DFT results

Task: estimate the RPBE result for Hf grain-boundary diffusion in the (11-21)[1-100] symmetric tilt GB of HCP Ru (remark: the same calculation in r2SCAN missed its lab check).
Answer: energy of the substitutional Hf above the most stable state of Hf there 0.00 eV and energy of the pair of substitutional Hf and a vacancy on Ru sites above the most stable state of Hf there 1.29 eV